Relaxed structures from a DFT study of these cases:
- tris(cyclopentadienyl)lanthanum adsorbed on a full inhibitor layer of aniline (bound by aniline → C6H6N* + ½ H2; 2.7 per nm²) on bare W(110)
- the reaction LaCp3 → C15H14La* + H* (by C-H scission; LaCp3 = tris(cyclopentadienyl)lanthanum) at a full inhibitor layer of aniline (bound by aniline → C6H6N* + ½ H2; 2.7 per nm²) on bare W(110)
- the reaction [C6H5N]H* + LaCp3 → [C6H5N]La(C5H5)2* + CpH (LaCp3 = tris(cyclopentadienyl)lanthanum) at a full inhibitor layer of aniline (bound by aniline → C6H6N* + ½ H2; 2.7 per nm²) on bare W(110)
- tris(cyclopentadienyl)lanthanum adsorbed on a full inhibitor layer of aniline (bound by aniline → C6H6N* + ½ H2; 2.7 per nm²), less one molecule per cell, on bare W(110)
- the reaction LaCp3 → C15H14La* + H* (by C-H scission; LaCp3 = tris(cyclopentadienyl)lanthanum) at a full inhibitor layer of aniline (bound by aniline → C6H6N* + ½ H2; 2.7 per nm²), less one molecule per cell, on bare W(110)

They can include metastable forms and reference structures, such as a clean host or a free molecule. Learned potentials proposed many of the starting structures, and made any amorphous part.

A slab (C39H39LaN4W84), relaxed in r2SCAN+rVV10 with the first 42 atoms held:
167
Lattice="12.9382 0 0 -5.9863 11.47 0 0 0 30" pbc="T T F"
W 3.862 0.273 6
W 11.586 0.819 6
W 6.373 1.365 6
W 1.159 1.912 6
W 8.883 2.458 6
W 3.669 3.004 6
W -1.545 3.55 6
W 6.179 4.096 6
W 0.965 4.643 6
W 8.69 5.189 6
W 3.476 5.735 6
W -1.738 6.281 6
W 5.986 6.827 6
W 0.772 7.374 6
W 8.497 7.92 6
W 3.283 8.466 6
W -1.931 9.012 6
W 5.793 9.558 6
W 0.579 10.104 6
W -4.635 10.651 6
W 3.09 11.197 6
W 0 0 8.235
W 7.724 0.546 8.235
W 2.51 1.092 8.235
W 10.235 1.639 8.235
W 5.021 2.185 8.235
W -0.193 2.731 8.235
W 7.531 3.277 8.235
W 2.317 3.823 8.235
W 10.042 4.37 8.235
W 4.828 4.916 8.235
W -0.386 5.462 8.235
W 7.338 6.008 8.235
W 2.124 6.554 8.235
W -3.09 7.101 8.235
W 4.635 7.647 8.235
W -0.579 8.193 8.235
W 7.145 8.739 8.235
W 1.931 9.285 8.235
W -3.283 9.832 8.235
W 4.441 10.378 8.235
W -0.772 10.924 8.235
W -1.551 3.558 10.445
W 6.194 4.061 10.447
W 0.766 7.402 10.434
W 3.284 8.458 10.447
W 0.593 10.112 10.439
W 3.101 11.175 10.45
W 3.883 0.298 10.465
W 11.587 0.842 10.459
W 6.363 1.35 10.477
W 1.155 1.914 10.526
W 8.887 2.455 10.481
W 3.652 3.003 10.517
W 0.969 4.642 10.493
W 8.7 5.196 10.465
W 3.462 5.74 10.484
W -1.753 6.286 10.463
W 5.987 6.819 10.459
W 8.488 7.919 10.479
W -1.934 9.018 10.46
W 5.798 9.558 10.512
W -4.634 10.656 10.491
W 10.259 1.711 12.581
W 7.558 3.31 12.591
W 4.879 4.807 12.617
W -0.386 5.513 12.556
W 2.086 6.56 12.643
W -0.604 8.198 12.61
W -3.29 9.779 12.601
W 4.394 10.417 12.603
W 7.808 0.56 12.715
W 2.599 1.037 12.694
W -0.191 2.774 12.681
W 10.027 4.401 12.705
W 7.297 6.034 12.656
W -3.056 7.127 12.676
W 4.619 7.643 12.717
W 7.073 8.744 12.683
W 1.922 9.272 12.696
W -0.722 10.899 12.655
W 12.779 0.022 12.821
W 5.095 2.116 12.93
W 2.252 3.887 12.856
N 2.619 5.545 14.406
N -2.998 5.758 14.444
N 0.998 3.034 14.463
C -3.838 10.945 14.549
C 4.001 5.92 14.569
C 0.067 9.519 14.596
C -5.207 10.321 14.567
C 6.169 0.562 14.686
C 0.982 1.627 14.678
H -0.534 4.867 14.744
C 6.334 5.116 14.718
C 2.245 0.924 14.803
N 5.497 1.811 14.845
C 4.914 4.812 14.763
H 9.008 5.729 14.838
C 6.82 6.473 14.844
C 5.817 7.558 14.838
C 1.509 9.391 14.842
C 2.266 10.624 14.792
C -0.605 10.808 14.8
C 7.628 0.479 14.882
C 4.403 7.277 14.89
H -0.527 8.643 14.922
H 7.765 9.271 14.879
C -0.272 1.011 15.013
H 6.981 4.316 15.078
H -3.1 10.338 15.084
C 6.583 11.075 15.051
H 3.291 10.585 15.167
H 11.823 1.64 15.275
H 0.65 3.561 15.259
H 4.578 3.929 15.278
H 2.06 5.632 15.251
H -1.548 10.863 15.327
H 3.725 7.944 15.407
H 6.102 8.461 15.366
H 2.99 1.318 15.491
H 8.117 1.259 15.459
C -0.813 5.571 15.541
C -2.115 6.07 15.504
H 7.663 6.635 15.513
H 1.855 8.571 15.462
H 5.723 10.579 15.486
H 9.071 3.178 15.716
H 2.821 3.518 16.257
C -2.564 6.829 16.595
H -3.57 7.238 16.576
H 0.982 5.321 16.719
C 0 5.781 16.652
C 9.158 3.369 16.8
H 9.658 4.349 16.858
H 0.729 9.815 17.07
C 3.253 3.389 17.24
La 5.358 1.479 17.315
H 10.958 2.055 17.268
H 4.825 4.959 17.317
H 7.08 4.138 17.358
H -1.938 9.825 17.381
C 9.956 2.353 17.54
C 7.876 3.432 17.562
C -0.459 6.52 17.735
C -1.749 7.04 17.698
C 4.315 4.133 17.792
C 0.185 10.291 17.87
C -1.22 10.308 18.029
H 2.056 1.701 18.073
C 2.856 2.42 18.195
H -2.12 7.615 18.537
C 9.253 1.917 18.605
C 7.964 2.597 18.629
H 0.172 6.674 18.6
C 0.747 11.01 18.94
C 4.575 3.627 19.087
H 1.803 11.154 19.11
C -1.518 11.016 19.214
H 9.586 1.204 19.345
C 3.662 2.586 19.341
H 7.234 2.496 19.425
H -2.506 11.185 19.614
H 5.31 4.011 19.781
C -0.305 11.465 19.772
H 3.595 2.016 20.254
H 5.789 0.563 20.685

A slab (C34H33LaN4W84), relaxed in r2SCAN+rVV10 with the first 42 atoms held:
156
Lattice="12.9382 0 0 -5.9863 11.47 0 0 0 30" pbc="T T F"
W 3.862 0.273 6
W 11.586 0.819 6
W 6.373 1.365 6
W 1.159 1.912 6
W 8.883 2.458 6
W 3.669 3.004 6
W -1.545 3.55 6
W 6.179 4.096 6
W 0.965 4.643 6
W 8.69 5.189 6
W 3.476 5.735 6
W -1.738 6.281 6
W 5.986 6.827 6
W 0.772 7.374 6
W 8.497 7.92 6
W 3.283 8.466 6
W -1.931 9.012 6
W 5.793 9.558 6
W 0.579 10.104 6
W -4.635 10.651 6
W 3.09 11.197 6
W 0 0 8.235
W 7.724 0.546 8.235
W 2.51 1.092 8.235
W 10.235 1.639 8.235
W 5.021 2.185 8.235
W -0.193 2.731 8.235
W 7.531 3.277 8.235
W 2.317 3.823 8.235
W 10.042 4.37 8.235
W 4.828 4.916 8.235
W -0.386 5.462 8.235
W 7.338 6.008 8.235
W 2.124 6.554 8.235
W -3.09 7.101 8.235
W 4.635 7.647 8.235
W -0.579 8.193 8.235
W 7.145 8.739 8.235
W 1.931 9.285 8.235
W -3.283 9.832 8.235
W 4.441 10.378 8.235
W -0.772 10.924 8.235
W -1.547 3.555 10.441
W 6.191 4.067 10.45
W 0.766 7.403 10.435
W 3.283 8.456 10.449
W 0.588 10.111 10.439
W 3.102 11.171 10.435
W 3.883 0.292 10.464
W 11.587 0.842 10.455
W 6.355 1.352 10.466
W 1.155 1.916 10.525
W 8.885 2.455 10.47
W 3.649 3.009 10.504
W 0.967 4.646 10.494
W 8.701 5.196 10.465
W 3.464 5.742 10.489
W -1.752 6.287 10.473
W 5.992 6.822 10.461
W 8.492 7.919 10.489
W -1.939 9.016 10.472
W 5.802 9.555 10.516
W -4.634 10.653 10.499
W 10.259 1.71 12.57
W 7.554 3.309 12.594
W 4.874 4.831 12.636
W -0.387 5.505 12.56
W 7.305 6.027 12.646
W -0.608 8.212 12.612
W -3.29 9.778 12.617
W 4.39 10.42 12.595
W 7.809 0.551 12.657
W 2.6 1.051 12.675
W -0.179 2.772 12.685
W 10.015 4.383 12.671
W 2.079 6.56 12.653
W -3.032 7.103 12.727
W 4.619 7.645 12.719
W 7.077 8.739 12.706
W 1.917 9.267 12.696
W -0.726 10.906 12.682
W 12.766 0.015 12.817
W 5.088 2.147 12.86
W 2.27 3.895 12.856
N 2.656 5.547 14.41
N 0.999 3.1 14.471
N 9.932 5.679 14.473
C -3.848 11.002 14.543
C 6.238 0.638 14.613
C 4.033 5.956 14.585
C -5.211 10.369 14.581
C 0.974 1.701 14.705
C 0.069 9.609 14.658
C 2.309 10.661 14.712
C 7.701 0.535 14.794
C 2.229 0.982 14.784
N 5.623 1.921 14.758
C 4.977 4.88 14.802
C 6.389 5.225 14.795
H 9.005 5.474 14.83
C 5.807 7.649 14.842
C 1.517 9.448 14.844
C 6.835 6.591 14.867
C 4.399 7.327 14.888
H 7.766 9.33 14.925
C -0.566 10.915 14.854
C -0.281 1.076 15.009
H -0.542 6.696 14.987
H -0.541 8.765 15.008
C 6.578 11.136 15.049
H -3.096 10.407 15.074
H 3.339 10.608 15.079
H 0.579 3.66 15.211
H 7.058 4.453 15.18
H 8.212 1.324 15.336
H 11.82 1.699 15.306
H 4.651 3.987 15.313
H 2.115 5.497 15.27
H 3.006 1.377 15.427
H 7.728 6.804 15.449
H 3.704 7.981 15.399
H 6.058 8.563 15.365
H -1.519 11.023 15.365
C -2.103 5.31 15.495
H 1.862 8.659 15.507
H 5.727 10.647 15.506
C -0.84 5.89 15.655
H 2.869 3.325 16.289
H 9.479 3.842 16.286
C 10.453 4.31 16.408
C 0.003 5.481 16.69
H 0.952 5.989 16.836
La 5.781 1.616 17.173
C 3.316 3.078 17.242
H 9.236 1.373 17.265
C -1.633 3.893 17.418
H 1.991 10.473 17.354
C -0.374 4.474 17.569
H 2.4 1.106 17.72
H 4.615 4.839 17.654
C 8.46 1.089 17.964
C 3.077 1.905 17.992
C 4.236 3.873 17.962
C 1.828 11.307 18.022
H 10.984 3.112 18.099
H 0.292 4.158 18.362
C 7.946 1.897 19.008
C 0.924 11.336 19.111
C 3.841 1.981 19.18
H 8.259 2.905 19.247
C 4.554 3.198 19.161
H 0.295 10.517 19.434
C 7.006 1.129 19.727
H 5.222 3.557 19.93
H 3.865 1.241 19.967
H 6.451 1.455 20.593

A slab (C33H33LaN3W84), relaxed in r2SCAN+rVV10 with the first 42 atoms held:
154
Lattice="12.9382 0 0 -5.9863 11.47 0 0 0 27.5" pbc="T T F"
W 3.862 0.273 6
W 11.586 0.819 6
W 6.373 1.365 6
W 1.159 1.912 6
W 8.883 2.458 6
W 3.669 3.004 6
W -1.545 3.55 6
W 6.179 4.096 6
W 0.965 4.643 6
W 8.69 5.189 6
W 3.476 5.735 6
W -1.738 6.281 6
W 5.986 6.827 6
W 0.772 7.374 6
W 8.497 7.92 6
W 3.283 8.466 6
W -1.931 9.012 6
W 5.793 9.558 6
W 0.579 10.104 6
W -4.635 10.651 6
W 3.09 11.197 6
W 0 0 8.235
W 7.724 0.546 8.235
W 2.51 1.092 8.235
W 10.235 1.639 8.235
W 5.021 2.185 8.235
W -0.193 2.731 8.235
W 7.531 3.277 8.235
W 2.317 3.823 8.235
W 10.042 4.37 8.235
W 4.828 4.916 8.235
W -0.386 5.462 8.235
W 7.338 6.008 8.235
W 2.124 6.554 8.235
W -3.09 7.101 8.235
W 4.635 7.647 8.235
W -0.579 8.193 8.235
W 7.145 8.739 8.235
W 1.931 9.285 8.235
W -3.283 9.832 8.235
W 4.441 10.378 8.235
W -0.772 10.924 8.235
W 3.876 0.272 10.442
W 3.287 8.454 10.441
W 3.12 11.164 10.41
W 11.595 0.837 10.468
W 6.352 1.363 10.456
W 1.153 1.919 10.533
W 8.886 2.455 10.454
W 3.649 3.006 10.493
W -1.542 3.574 10.466
W 6.206 4.088 10.462
W 0.969 4.644 10.498
W 8.694 5.2 10.464
W 3.462 5.74 10.481
W -1.747 6.308 10.455
W 5.997 6.821 10.47
W 0.753 7.383 10.466
W 8.482 7.921 10.476
W -1.93 9.021 10.483
W 5.81 9.553 10.514
W 0.577 10.092 10.45
W -4.628 10.659 10.506
W 7.847 0.541 12.53
W 10.26 1.699 12.615
W 9.995 4.309 12.598
W 4.847 4.867 12.636
W 2.099 6.569 12.616
W -3.274 9.844 12.604
W 4.409 10.424 12.587
W 2.66 1.058 12.721
W 5.06 2.156 12.653
W -0.189 2.765 12.681
W 7.536 3.301 12.683
W -0.442 5.511 12.702
W 7.32 6.014 12.72
W -3.123 7.13 12.709
W 4.615 7.624 12.719
W 7.087 8.751 12.68
W 1.938 9.253 12.681
W -0.673 10.938 12.739
W 2.277 3.897 12.838
W -0.599 8.254 12.765
W 12.823 0.018 12.856
N 6.409 2.257 14.335
N 1.03 3.021 14.419
N 2.599 5.564 14.408
C 6.793 0.885 14.545
C -2.191 5.45 14.501
C 2.621 10.647 14.543
C 1.066 1.614 14.634
C 3.973 5.974 14.589
C -5.007 10.312 14.631
C -3.65 10.986 14.6
C 8.219 0.603 14.661
H 10.219 4.503 14.744
C 2.362 0.979 14.833
C 4.909 4.89 14.82
C -0.726 5.569 14.809
C -2.898 6.736 14.795
C -0.49 7.039 14.761
C -1.821 7.744 14.76
C 5.744 7.668 14.843
C 6.32 5.241 14.857
C 6.753 6.604 14.897
C 4.34 7.348 14.89
H 7.966 9.263 14.946
C 1.667 9.594 14.852
C 0.251 9.981 14.878
H 3.667 10.459 14.857
C -0.198 11.352 14.879
C -0.152 0.968 15.05
C 6.775 11.039 15.122
H 8.873 1.3 15.184
H 6.125 2.736 15.19
H 0.723 3.546 15.234
H -2.869 10.471 15.165
H 7.006 4.516 15.28
H 2.049 5.555 15.269
H 0.39 7.443 15.252
H 6.014 8.598 15.326
H -1.987 8.683 15.266
H 11.947 1.565 15.383
H 4.54 4.019 15.355
H 3.634 8.012 15.369
H 4.941 0.167 15.499
H -0.216 4.927 15.54
H 7.608 6.811 15.531
H 9.208 6.81 15.503
H 1.968 8.801 15.533
H -0.366 9.326 15.466
H 3.023 1.399 15.588
H 5.939 10.523 15.574
H 10.493 3.006 16.095
C 10.462 3.49 17.062
H 8.371 4.254 17.149
La -1.769 6.266 17.193
H -1.943 9.777 17.269
C 9.343 4.15 17.615
H 0.549 8.834 17.587
H -0.441 3.113 17.883
C -1.421 3.559 17.998
C -1.635 9.017 17.974
C -0.324 8.524 18.144
C 9.703 4.614 18.902
C -2.467 8.396 18.935
C -1.894 4.246 19.139
H -3.522 8.585 19.078
C -0.345 7.6 19.218
H 9.057 5.141 19.59
H 0.51 7.07 19.616
C -1.665 7.533 19.711
H -1.329 4.444 20.039
H -2.003 6.928 20.539

A slab (C33H33LaN3W84), relaxed in r2SCAN+rVV10 with the first 42 atoms held:
154
Lattice="12.9382 0 0 -5.9863 11.47 0 0 0 27.5" pbc="T T F"
W 3.862 0.273 6
W 11.586 0.819 6
W 6.373 1.365 6
W 1.159 1.912 6
W 8.883 2.458 6
W 3.669 3.004 6
W -1.545 3.55 6
W 6.179 4.096 6
W 0.965 4.643 6
W 8.69 5.189 6
W 3.476 5.735 6
W -1.738 6.281 6
W 5.986 6.827 6
W 0.772 7.374 6
W 8.497 7.92 6
W 3.283 8.466 6
W -1.931 9.012 6
W 5.793 9.558 6
W 0.579 10.104 6
W -4.635 10.651 6
W 3.09 11.197 6
W 0 0 8.235
W 7.724 0.546 8.235
W 2.51 1.092 8.235
W 10.235 1.639 8.235
W 5.021 2.185 8.235
W -0.193 2.731 8.235
W 7.531 3.277 8.235
W 2.317 3.823 8.235
W 10.042 4.37 8.235
W 4.828 4.916 8.235
W -0.386 5.462 8.235
W 7.338 6.008 8.235
W 2.124 6.554 8.235
W -3.09 7.101 8.235
W 4.635 7.647 8.235
W -0.579 8.193 8.235
W 7.145 8.739 8.235
W 1.931 9.285 8.235
W -3.283 9.832 8.235
W 4.441 10.378 8.235
W -0.772 10.924 8.235
W 3.874 0.27 10.444
W 3.282 8.449 10.445
W 0.586 10.106 10.433
W 3.116 11.162 10.414
W 11.591 0.831 10.458
W 6.355 1.365 10.46
W 1.155 1.915 10.53
W 8.895 2.47 10.469
W 3.647 3.005 10.495
W -1.537 3.57 10.468
W 6.202 4.085 10.458
W 0.969 4.641 10.502
W 8.693 5.196 10.47
W 3.458 5.741 10.486
W -1.759 6.288 10.458
W 5.993 6.819 10.468
W 0.746 7.377 10.457
W 8.48 7.917 10.475
W -1.935 9.015 10.476
W 5.804 9.549 10.515
W -4.627 10.655 10.504
W 7.838 0.527 12.547
W 10.252 1.678 12.599
W -0.175 2.742 12.649
W 4.852 4.863 12.634
W 2.082 6.563 12.645
W -0.573 8.253 12.611
W -3.278 9.838 12.627
W 4.398 10.406 12.585
W 2.643 1.067 12.719
W 5.051 2.148 12.655
W 7.525 3.282 12.69
W 10.002 4.339 12.695
W -0.438 5.507 12.717
W 7.314 6.017 12.683
W -3.117 7.135 12.717
W 4.619 7.625 12.724
W 7.086 8.745 12.682
W 1.907 9.235 12.684
W -0.697 10.915 12.713
W 12.804 0.005 12.838
W 2.279 3.887 12.843
N 6.402 2.263 14.34
N 0.997 3.044 14.428
N 2.649 5.567 14.412
C 6.761 0.888 14.561
C 4.024 5.986 14.579
C -1.243 6.981 14.596
C -5.034 10.322 14.634
C 2.528 10.598 14.604
C -3.683 10.999 14.604
C 8.17 0.561 14.696
C 1.033 1.639 14.655
C -1.851 4.728 14.715
C 9.829 5.554 14.701
C 2.325 0.994 14.836
C 4.965 4.902 14.81
C 6.381 5.258 14.827
C -0.67 5.627 14.847
C -2.725 6.996 14.83
C 5.796 7.683 14.829
C 6.819 6.624 14.874
C 4.387 7.358 14.893
H -0.642 7.816 14.94
C 1.531 9.575 14.875
C 0.133 10.016 14.936
H 3.555 10.372 14.933
C -0.256 11.387 14.893
C -0.193 0.984 15.024
H 7.943 9.282 14.969
C 6.734 11.051 15.096
H 8.848 1.24 15.207
H 6.108 2.749 15.188
H 0.637 3.583 15.214
H -1.837 3.736 15.155
H 8.933 5.192 15.189
H -2.895 10.471 15.152
H 11.891 1.574 15.335
H 7.053 4.526 15.265
H 2.115 5.542 15.281
H 6.057 8.609 15.324
H 4.851 0.245 15.438
H 4.604 4.051 15.382
H 3.688 8.012 15.398
H 7.707 6.841 15.464
H -3.212 7.672 15.544
H 1.813 8.734 15.503
H -0.558 9.386 15.478
H 5.895 10.536 15.544
H 3.001 1.421 15.573
H 0.13 5.458 15.581
H 8.86 3.148 16.267
H 0.568 8.06 17.08
C 9.186 3.516 17.232
La -2.086 5.838 17.212
H -1.817 9.284 17.31
H 11.076 2.388 17.581
H 7.574 4.95 17.786
C -0.191 7.847 17.82
C 10.359 3.128 17.914
C -1.441 8.489 17.94
C 8.514 4.47 18.029
C -0.079 6.909 18.874
C 10.408 3.834 19.139
H 0.778 6.279 19.074
C -2.102 7.949 19.07
C 9.266 4.66 19.21
H -3.071 8.251 19.442
C -1.253 6.985 19.653
H -1.765 3.74 19.896
H 9.006 5.316 20.029
H -1.467 6.403 20.537

A slab (C33H33LaN3W84), relaxed in r2SCAN+rVV10 with the first 42 atoms held:
154
Lattice="12.9382 0 0 -5.9863 11.47 0 0 0 27.5" pbc="T T F"
W 3.862 0.273 6
W 11.586 0.819 6
W 6.373 1.365 6
W 1.159 1.912 6
W 8.883 2.458 6
W 3.669 3.004 6
W -1.545 3.55 6
W 6.179 4.096 6
W 0.965 4.643 6
W 8.69 5.189 6
W 3.476 5.735 6
W -1.738 6.281 6
W 5.986 6.827 6
W 0.772 7.374 6
W 8.497 7.92 6
W 3.283 8.466 6
W -1.931 9.012 6
W 5.793 9.558 6
W 0.579 10.104 6
W -4.635 10.651 6
W 3.09 11.197 6
W 0 0 8.235
W 7.724 0.546 8.235
W 2.51 1.092 8.235
W 10.235 1.639 8.235
W 5.021 2.185 8.235
W -0.193 2.731 8.235
W 7.531 3.277 8.235
W 2.317 3.823 8.235
W 10.042 4.37 8.235
W 4.828 4.916 8.235
W -0.386 5.462 8.235
W 7.338 6.008 8.235
W 2.124 6.554 8.235
W -3.09 7.101 8.235
W 4.635 7.647 8.235
W -0.579 8.193 8.235
W 7.145 8.739 8.235
W 1.931 9.285 8.235
W -3.283 9.832 8.235
W 4.441 10.378 8.235
W -0.772 10.924 8.235
W 3.286 8.443 10.44
W 0.59 10.103 10.431
W 3.116 11.163 10.417
W 3.871 0.266 10.454
W 11.592 0.842 10.451
W 6.357 1.367 10.461
W 1.154 1.929 10.494
W 8.89 2.463 10.475
W 3.651 3.009 10.478
W -1.553 3.581 10.46
W 6.201 4.083 10.456
W 0.97 4.643 10.491
W 8.693 5.191 10.497
W 3.458 5.741 10.489
W -1.758 6.282 10.479
W 5.994 6.824 10.48
W 0.756 7.379 10.451
W 8.48 7.93 10.489
W -1.926 9.02 10.465
W 5.797 9.547 10.508
W -4.629 10.648 10.481
W 7.857 0.524 12.558
W 10.275 1.681 12.589
W 4.846 4.83 12.627
W -0.57 8.265 12.613
W 4.404 10.388 12.573
W 12.881 0.074 12.681
W 2.616 1.084 12.666
W 5.063 2.141 12.657
W -0.209 2.789 12.653
W -0.459 5.539 12.671
W 7.305 6.037 12.689
W 2.068 6.535 12.669
W -3.048 7.146 12.677
W 4.625 7.617 12.739
W 1.945 9.226 12.668
W -3.31 9.816 12.693
W -0.681 10.922 12.709
W 7.54 3.25 12.752
W 2.256 3.842 12.828
W 9.963 4.349 12.772
W 7.121 8.789 12.769
H 8.836 3.651 14.104
N 6.309 2.117 14.384
N 1.052 2.741 14.403
N 2.59 5.517 14.436
C -2.219 5.581 14.391
C 6.686 0.729 14.547
C 1.184 1.303 14.571
C 3.974 5.906 14.601
C 2.544 10.538 14.638
C 8.105 0.472 14.715
C 0.175 9.788 14.714
C 2.5 0.741 14.827
C 4.886 4.8 14.8
C 6.31 5.093 14.767
C 5.825 7.526 14.837
C 1.605 9.454 14.83
C -4.61 9.886 14.77
C -3.392 10.734 14.754
C -0.298 11.17 14.833
C 0.013 0.522 14.883
C 6.816 6.438 14.858
C 4.398 7.267 14.898
C 7.045 10.577 14.884
C -2.738 6.829 15.01
H 9.162 7.138 14.993
H 3.577 10.363 14.979
C -0.919 5.391 15.056
H -0.488 9.03 15.13
H 8.717 1.193 15.24
H 6.959 4.323 15.17
H -0.476 4.412 15.152
H 12.081 1 15.298
H 6.056 2.577 15.26
H 0.936 3.234 15.288
H 4.51 3.927 15.325
H 2.024 5.569 15.281
H -2.577 10.291 15.318
H 3.74 7.944 15.428
H 6.135 8.408 15.38
H -4.507 8.987 15.374
H 6.209 10.08 15.353
H 3.163 1.295 15.486
H 7.645 6.582 15.543
H 1.87 8.616 15.466
H -1.124 11.422 15.486
H 10.564 2.116 15.593
C -0.721 6.435 16.026
C -1.795 7.313 15.966
H -1.934 8.19 16.585
C 10.589 2.34 16.653
H 0.132 6.533 16.688
H -0.254 3.023 16.969
La 9.876 4.995 17.017
H 8.508 1.881 17.327
C -1.249 2.867 17.358
H 8.363 8.141 17.359
C 9.495 2.262 17.553
H 6.607 6.121 17.601
C 8.463 7.283 18.01
C 7.538 6.224 18.142
C 11.277 3.132 18.683
C 9.929 2.738 18.804
C -3.419 7.053 18.918
C 8.021 5.342 19.131
H -2.566 7.697 19.08
H -1.037 3.519 19.477
H 7.526 4.445 19.471
C 9.245 5.854 19.613
H 9.334 2.795 19.702
H 9.859 5.414 20.386

A slab (C33H33LaN3W84), relaxed in r2SCAN+rVV10 with the first 42 atoms held:
154
Lattice="12.9382 0 0 -5.9863 11.47 0 0 0 27.5" pbc="T T F"
W 3.862 0.273 6
W 11.586 0.819 6
W 6.373 1.365 6
W 1.159 1.912 6
W 8.883 2.458 6
W 3.669 3.004 6
W -1.545 3.55 6
W 6.179 4.096 6
W 0.965 4.643 6
W 8.69 5.189 6
W 3.476 5.735 6
W -1.738 6.281 6
W 5.986 6.827 6
W 0.772 7.374 6
W 8.497 7.92 6
W 3.283 8.466 6
W -1.931 9.012 6
W 5.793 9.558 6
W 0.579 10.104 6
W -4.635 10.651 6
W 3.09 11.197 6
W 0 0 8.235
W 7.724 0.546 8.235
W 2.51 1.092 8.235
W 10.235 1.639 8.235
W 5.021 2.185 8.235
W -0.193 2.731 8.235
W 7.531 3.277 8.235
W 2.317 3.823 8.235
W 10.042 4.37 8.235
W 4.828 4.916 8.235
W -0.386 5.462 8.235
W 7.338 6.008 8.235
W 2.124 6.554 8.235
W -3.09 7.101 8.235
W 4.635 7.647 8.235
W -0.579 8.193 8.235
W 7.145 8.739 8.235
W 1.931 9.285 8.235
W -3.283 9.832 8.235
W 4.441 10.378 8.235
W -0.772 10.924 8.235
W 3.286 8.442 10.444
W 0.589 10.101 10.43
W 3.117 11.163 10.418
W 3.869 0.264 10.454
W 11.589 0.842 10.454
W 6.355 1.364 10.461
W 1.151 1.929 10.493
W 8.89 2.461 10.477
W 3.65 3.008 10.477
W -1.555 3.579 10.463
W 6.203 4.081 10.456
W 0.97 4.644 10.492
W 8.692 5.192 10.488
W 3.459 5.74 10.49
W -1.755 6.284 10.476
W 5.994 6.823 10.48
W 0.757 7.379 10.452
W 8.48 7.93 10.49
W -1.926 9.019 10.465
W 5.797 9.547 10.509
W -4.631 10.649 10.481
W 7.847 0.516 12.552
W 10.262 1.686 12.614
W 4.851 4.827 12.623
W -0.57 8.259 12.616
W 4.402 10.394 12.573
W 12.878 0.075 12.681
W 2.613 1.084 12.662
W 5.058 2.134 12.657
W -0.204 2.788 12.652
W 7.512 3.26 12.748
W 9.973 4.358 12.741
W -0.45 5.538 12.671
W 7.319 6.022 12.697
W 2.071 6.536 12.674
W -3.045 7.145 12.672
W 4.631 7.611 12.741
W 1.945 9.223 12.673
W -3.309 9.818 12.697
W -0.688 10.914 12.712
W 2.258 3.84 12.83
W 7.123 8.788 12.766
H 9.114 3.168 13.905
N 6.311 2.11 14.383
N 1.054 2.735 14.407
N 2.607 5.513 14.435
C -2.241 5.563 14.397
C 6.692 0.723 14.544
C 1.187 1.296 14.575
C 3.995 5.895 14.596
C 2.553 10.533 14.635
C 8.112 0.467 14.708
C 0.186 9.78 14.71
C 2.501 0.731 14.828
C 4.902 4.782 14.793
C 6.332 5.068 14.759
C 5.853 7.507 14.83
C 1.616 9.448 14.834
C -4.608 9.878 14.773
C -3.39 10.724 14.764
C -0.292 11.163 14.831
C 0.015 0.514 14.884
C 6.839 6.413 14.857
C 4.423 7.255 14.898
C 7.046 10.57 14.883
C -2.737 6.819 15.011
H 9.172 7.156 14.981
H 3.587 10.36 14.975
H -0.503 4.379 15.143
C -0.939 5.362 15.054
H -0.477 9.02 15.126
H 8.724 1.186 15.239
H 6.978 4.297 15.173
H 12.084 0.993 15.3
H 6.043 2.563 15.258
H 0.934 3.227 15.292
H 4.522 3.915 15.326
H 2.047 5.558 15.285
H 6.208 10.071 15.35
H -2.577 10.284 15.332
H 3.773 7.929 15.444
H 6.169 8.387 15.37
H -4.508 8.979 15.377
H 3.171 1.29 15.476
H 7.667 6.554 15.546
H 1.884 8.611 15.469
H -1.111 11.411 15.496
H 10.59 2.122 15.635
C -0.723 6.405 16.021
C -1.784 7.297 15.961
H -1.908 8.181 16.573
C 10.597 2.356 16.692
H 0.135 6.493 16.679
H -0.254 3.052 17.035
La 9.868 5.013 17.045
H 8.509 1.887 17.334
C -1.254 2.891 17.41
H 8.393 8.176 17.364
C 9.49 2.277 17.574
H 6.612 6.181 17.62
C 8.482 7.322 18.021
C 7.544 6.276 18.16
C 11.251 3.159 18.728
C 9.902 2.76 18.83
C -3.402 7.084 18.931
H -2.542 7.72 19.089
C 8.016 5.393 19.154
H -1.078 3.553 19.53
H 7.51 4.505 19.501
C 9.247 5.893 19.634
H 9.293 2.818 19.719
H 9.854 5.451 20.41
